* indium zinc oxide (amorphous, 1 In per 3 Zn), Zn atom (with a share of the trapped electrons; neighbours O at 1.96 and 1.98 Å; nearest metal Zn at 2.53 Å; 1.5 Å from the defect) at an O vacancy (charge 0; the missing O was bonded to 4 Zn; nearest metals Zn at 1.2 Å, Zn at 1.5 Å, Zn at 2.6 Å, Zn at 3.0 Å and Zn at 3.0 Å): r²SCAN (remark: not checked against measurements; a learned potential made the glass; it may ionize in a larger cell; includes a lasting rearrangement of the glass; with the core hole its sign may differ) initial-state Zn 1s binding-energy shift (relative to its element's mean in the defect-free film) 1.08 eV, initial-state Zn 1s binding-energy shift (relative to the same atom without the defect) 0.97 eV
* O interstitial near the SiO2/4H-SiC(11-20) interface, site in a-SiO2 at 0.8 Å from interface no. 1, coordinated by 2 Si in the 0 state and by 2 Si in the -2 state: HISS (remark: one site in one model; a metastable level in HSE06; includes a wider rearrangement of the stack; its rebonding leaves an atom further out short of a bond; the defect moves or rebonds away from this site; not converged with the cell's size; its depth differs with its charge; the same calculation in HSE06 missed its lab check) transition level above valence band of 4H-SiC (-1/-2) 2.57 eV
* clean InP(110) surface, Cl atom (bonded to Mo; Cl-Mo 2.28 Å) of intact adsorbed MoO2Cl2, θ = 0.68 nm⁻²: PBEsol ΔSCF on r2SCAN+rVV10 geometries (remark: its lab check passed, but had no case like this; less sure, as electrons probably drifted into a level that the hole pulls down) core-level Cl 2p3/2 binding energy (from the vacuum level of the adsorbate-free surface, calibrated to one measured line) 203.60 eV
* amorphous mixed oxide of indium, gallium and zinc in the atomic proportions 2:1:3, O atom (bonded to 3 In and 1 Zn; 3.28 Å from the defect) at an O vacancy (charge 0; the missing O was bonded to 2 In, 1 Ga and 1 Zn; nearest metals In at 2.3 Å, In at 2.4 Å, Zn at 2.5 Å, Ga at 3.0 Å and Zn at 3.2 Å): LAK on r2SCAN geometries (remark: such values missed their lab check; a learned potential made the glass) quadrupole coupling C_Q of ¹⁷O 2.57 MHz
* monoclinic HfO2 [P21/c], Sc on Hf's site next to Si on Hf's site, charge -2, C1 symmetry, local vibrational mode: the 2nd highest of 2, mainly a stretch of O-Si: HSE06 at r2SCAN's lattice (remark: its lab check passed, but had no case like this; may lie within the host's longitudinal optical band) harmonic wavenumber 849 cm-1
* reaction [Ti(C5H7O2)(OH)3(H2O)] + C5H8O2 ⇌ [TiO(C5H7O2)2(H2O)] + 2 H2O in aqueous solution, ligand, in any protonation state: acetylacetonate: ωB97M-V/SMD//B3LYP-D4 with no outer waters (remark: not checked against measurements, and ωB97M-V/SMD's mean absolute error on binding constants is 9.3 log units) log10 of the equilibrium constant at 25 °C 3.0, standard Gibbs energy of reaction at 25 °C -17.0 kJ/mol
* zinc blende GaAs, Bi_Ga center, overall spin moment 0 μB when the defect charge is +2, 1 μB when it is +1: r²SCAN (remark: this method missed its lab check) transition level above valence band (+2/+1) 0.07 eV, transition level below conduction band (+2/+1) 0.89 eV
* gaseous WBr2, name: tungsten dibromide: binary-encounter-Bethe (BEB) theory on G0W0 levels//ωB97X-D3(BJ) (remark: not checked against measurements) electron-impact ionization rate coefficient (Maxwellian electrons, kT = 2 eV) 7.7e-16 m³/s, electron-impact ionization rate coefficient (Maxwellian electrons, kT = 3 eV) 5.4e-15 m³/s, electron-impact ionization rate coefficient (Maxwellian electrons, kT = 5 eV) 3e-14 m³/s, electron-impact ionization rate coefficient (Maxwellian electrons, kT = 10 eV) 1.3e-13 m³/s
* aqueous-phase [La(C2H4NO2)2(H2O)5]+, capped square antiprismatic, singlet, ligand bound by 2 amine N and 2 carboxyl O; ligand, in any protonation state: glycinate: ωB97M-V/SMD//B3LYP-D4 with no outer waters Wiberg bond order from La to the ligand's carboxyl O 0.34, Wiberg bond order from La to the ligand's amine N 0.27, lowest Wiberg bond order from La to water 0.21, highest Wiberg bond order from La to water 0.24
* bare a-InGaZnO4 surface, one impact of a neutral 15 eV Ar atom, impact along the surface normal, aimed at 0.1 Å from the centre of the broadest gap between the top-lying atoms, b = 1.13 Å relative to O 1.8 Å below the top and b = 1.83 Å relative to Zn 2.4 Å below the top, slab at 0 K: r2SCAN molecular dynamics (remark: one trajectory, not a mean; a learned potential made the glass) greatest depth of the Ar (below the host's highest atom, negative above it) 2.57 Å, closest approach of the projectile to any Ga atom 2.85 Å, closest approach of the projectile to any In atom 2.14 Å, closest approach of the projectile to any O atom 1.90 Å, closest approach of the projectile to any Zn atom 2.01 Å
* gallium zinc oxide (amorphous, 1 Ga per 5 Zn), Zn atom (bonded to 4 O; 3.85 Å from the defect) at an O vacancy holding one H (charge +1; as H on metal; the missing O was bonded to 1 Ga and 2 Zn; nearest metals Ga at 1.7 Å, Zn at 1.9 Å, Zn at 2.1 Å, Ga at 3.2 Å and Zn at 3.2 Å): HSE06 on r2SCAN geometries (remark: such values missed their lab check; a learned potential made the glass) quadrupole coupling C_Q of ⁶⁷Zn 25.8 MHz
* InGaZnO4 (R3m) with Nb on 6.25% of the In sites (7.7×10²⁰ cm⁻³), crystal with Ga and Zn in separate layers, periodic array of neutral dopants, at the undoped r2SCAN lattice, a competing form, site symmetry m: r²SCAN (remark: not checked against measurements) energy relative to the preferred form with site symmetry 3m 0.08 eV, mean nearest-neighbor distance of Nb 2.161 Å, shortest nearest-neighbor distance of Nb 2.064 Å, longest nearest-neighbor distance of Nb 2.460 Å, displacement of Nb from the lattice site 0.28 Å, magnetic moment per dopant 1 μB
* CH3CH2CH adsorbate on Rh(100): rev-vdW-DF2 (remark: this method missed its lab check) formation energy (against CH4(g) and H2(g)) 1.54 eV
* corundum (Al2O3), Cu_i center, 1 × 10²⁰ cm⁻³ defects in the +2 charge state, 1 unpaired electron each, at 300 K in the relaxation time approximation, excluding scattering by free carriers: HSE06 (partly with r2SCAN force constants) + T-matrix and Boltzmann transport (remark: the same calculation in r2SCAN missed its lab check on dopants that give free carriers; the defect's scattering is probably a little low; leaves out scattering by the defect's spin or reorientation) phonon frequency (below which 50% of the heat is carried) 3.9 THz, phonon mean free path (below which 50% of the heat is carried) 52 nm
* interstitial Zr in amorphous Ni55W45, starting positions at the largest voids, after relaxation, mean over sites: PBEsol on r2SCAN geometries (remark: not checked against measurements; a learned potential made the glass) solution energy (against bulk Zr) -0.21 eV
* Nb2N [#162], vacancy-mediated migration of Be, substituting for Nb, as a complex with a vacant Nb site: optB86b-vdW on r2SCAN geometries (remark: not checked against measurements) solute-vacancy binding energy (positive if they attract) 0.30 eV
* gas-phase metathesis SiH(CH3)2(N(CH3)2) + BH3 → SiH2(CH3)(N(CH3)2) + BH2CH3: ωB97X-D3(BJ) reaction entropy at 298 K and 1 bar 18.9 J/(mol K), zero-point contribution to the reaction enthalpy 2.4 kJ/mol
* monoclinic Ga2O3, nearest-neighbor Zn_Ga–S_O pair, most stable geometry for each charge state: DD-r2SCAN (remark: not checked against measurements) relaxation volume (charge +3, Fermi level at the valence band top) 18.8 Å³, relaxation volume (charge +3, Fermi level at the conduction band bottom) 40.4 Å³, slope of the formation energy with tensile biaxial strain in the (001) plane (charge +3, Fermi level at the valence band top) -89 meV/%, slope of the formation energy with tensile strain under uniaxial stress along [100] (charge +3, Fermi level at the valence band top) 78 meV/%
* yttrium aluminum garnet (Al5Y3O12), Rh_Al center, lattice site of multiplicity 16 and Wyckoff letter a, bonded to 6 O, bond lengths averaging 1.92 Å: r2SCAN with HSE06 band edges (remark: a charge may not be stable; the carriers may be the host's own; a further charge may be stable) highest stable charge 3 e
* isolated Zr adatom at the A-type step (square microfacet) of Os(0001): transition-state theory on r2SCAN+rVV10 (remark: this method missed its lab check on barriers) rate per path of hopping along the step's foot (25 °C) 2.9 s⁻¹, rate per path of hopping along the step's foot (100 °C) 750 s⁻¹, rate per path of hopping along the step's foot (250 °C) 430000 s⁻¹, rate per path of hopping along the step's foot (400 °C) 1.5e+07 s⁻¹
* Rh(CH2CHCH2) adsorbate on the RhAl(110) slab with mixed Al–Rh termination and a pre-existing Al adlayer of 11.9 atoms/nm², slab area 1.01 × 10⁻¹⁴ cm² per cell: rev-vdW-DF2 shortest bond from adsorbate Rh to surface Al 2.61 Å, shortest bond from adsorbate Rh to surface Rh 3.13 Å, shortest bond from adsorbate C to surface Al 2.08 Å, Rh-C bond length within the adsorbate 2.32 Å, longest C-H bond length within the adsorbate 1.10 Å, longest C-C bond length within the adsorbate 1.43 Å
* reaction Mo(CH2CHCH2)Cp(CO)2* → MoCp(CO)2* + CH2CHCH2* on Mo(321) precovered with 6.6 CO per nm², slab area 1.67 × 10⁻¹⁴ cm² per cell: optB88-vdW//rev-vdW-DF2 (remark: the same calculation in rev-vdW-DF2 missed its lab check on clean surfaces' barriers; the barrier may be far too high, as the path may not begin at the reactant's lowest pose; any barrier to entering the layer is left out; the saddle is mainly another motion than the bond's breaking) energy of the transition state relative to the gas-phase reactant -2.92 eV
* Cl adatom on Al-terminated Al3Ti(110) at an Cl precoverage of 11.4 nm⁻², slab area 1.4 × 10⁻¹⁴ cm² per cell: rev-vdW-DF2 (remark: this method missed its lab check on clean surfaces; the surface itself rearranges; the layer rearranges into a lower form than its reference; an adsorbed state may be short-lived; may include a further rebuilding of the surface) adsorption energy (negative if bound) -2.99 eV, change in adsorption energy from the clean surface (positive if weaker) 0.71 eV
* gallium zinc oxide (amorphous, 1 Ga per 2 Zn), O atom (bonded to 1 Ga and 2 Zn; 2.95 Å from the defect) at an O vacancy (charge +2; the missing O was bonded to 1 Ga and 3 Zn; nearest metals Ga at 1.8 Å, Zn at 2.2 Å, Zn at 2.3 Å, Zn at 2.3 Å and Zn at 3.1 Å): r²SCAN (remark: not checked against measurements; a learned potential made the glass; without the cell's charged background, about 0.2 eV higher per unit of positive charge; with the core hole its sign may differ) initial-state O 1s binding-energy shift (relative to its element's mean in the defect-free film) -0.41 eV, initial-state O 1s binding-energy shift (relative to the same atom without the defect) 0.35 eV
* GaMe3 adsorbed on AlN(0001), with three F for every four top Al atoms, coverage 1.00 per nm², reacted: split into GaC2H6 (on Al and F) and CH3 (on Al), 1 Ga-C bond opened: HSE06-D3//r2SCAN+rVV10 (remark: not checked against measurements; the slab has an unscreened polarization field; other products may be lower) reactive adsorption energy from the gas (negative if exothermic) -3.10 eV
* Si-C bond oxidation of Si(OH)2F-CH2SiH3 (cluster model for SiC or SiCO) by aqueous H2O2/F⁻, stepwise oxidation mechanism, with 3 additional explicit waters, etchant as a preformed complex at 1 M: r2SCAN-D4/SMD//B3LYP-D4 (remark: this method missed its lab check) Gibbs energy of the reactant complex relative to the separated reactants (25 °C) -1.7 kJ/mol, Gibbs energy of the first transition state relative to the separated reactants (Si-O forms and H transfer, 25 °C) 41.9 kJ/mol, Gibbs energy of the intermediate relative to the separated reactants (adduct, 25 °C) 33.5 kJ/mol, Gibbs energy of the second transition state relative to the separated reactants (C-O forms, Si-C breaks, O-O breaks and H transfer, 25 °C) 81.8 kJ/mol, Gibbs energy of the product complex relative to the separated reactants (25 °C) -302.3 kJ/mol
* substitutional C on N sites at the (11-21) twin boundary of WC-type TaN, 1 solute atom per 0.66 nm²: GGA-PBEsol (remark: not checked against measurements) Rice-Wang change in the work of separation per solute atom (negative if embrittling) (solute at its most stable site on either fracture surface) -0.26 eV
* 4H-SiC, Pt_Si center, 4H polytype, charge -2, spin 1, on the hexagonal site of Si, about C3v symmetry, nucleus: C with 4 Si at 1.87 to 1.91 Å, 4.8 Å from the atom with the most spin, mean of 3 alike: r2SCAN on HSE06 geometries (remark: the ground state is unsure; in a test radical the isotropic part was over 25% off the all-electron value) isotropic ¹³C hyperfine coupling a 2.66 MHz, axial ¹³C hyperfine coupling b (A∥ = a + 2b) 0.51 MHz
* Si0.5Ge0.5(100)-(2×1) slab whose dimer atoms each carry one Cl, Si atom (in H8NSi3; bonded to 3 H and N; one of 2 alike) of reacted trisilylamine (split into ClH8NSi3 (with Cl from the slab, with no bond to the surface) and H (on Ge)), θ = 0.82 nm⁻²: PBEsol ΔSCF on r2SCAN+rVV10 geometries (remark: its lab check passed, but had no case like this; one random arrangement of the alloy; other products may be lower) core-level Si 2p3/2 binding energy (from the vacuum level of the adsorbate-free surface, calibrated to one measured line) 106.20 eV, core-level Si 2p3/2 binding-energy shift (relative to the substrate's own line) 0.83 eV
* bare, unpassivated (101) surface of the anatase polymorph of TiO2, Al atom (bonded to 3 C, and to O of the surface) of intact adsorbed AlEt3, θ = 0.86 nm⁻²: HSE06 ΔSCF on r2SCAN+rVV10 geometries (remark: not checked against measurements; at best metastable, as a reacted form is lower) core-level Al 2p3/2 binding-energy shift (relative to Al bonded to 3 C in gaseous AlEt3) -1.37 eV
* CH3CH2OH_ad on the iridium (111) facet already bearing Cp ligands at a surface density of 1.9 nm⁻², slab area 1.61 × 10⁻¹⁴ cm² per cell: r2SCAN+rVV10//rev-vdW-DF2 (remark: the same calculation in rev-vdW-DF2 missed its lab check on clean surfaces; the layer has a lower arrangement that the search missed) adsorption energy (negative if bound) -0.86 eV
* a-Si:H supercell of composition H12Si108 (hydrogen atomic fraction 10%), reaction Si-Si + HBr → Si-Br + H-Si of one molecule with one Si-Si bond, at one 2.43 Å bond selected for its low-energy transition state, attacked Si coordinated to 4 Si, leaving Si to 4 Si at 94°, 104° and 126° to that bond: transition-state theory on r2SCAN+rVV10 (remark: not checked against measurements; a learned potential made the glass; some cells of the glass have a lower form; may be several orders of magnitude too high; no tunnelling or back reaction) log10 of the rate per bond in s⁻¹ (in equilibrium with the gas at 1 bar, 25 °C) 7.1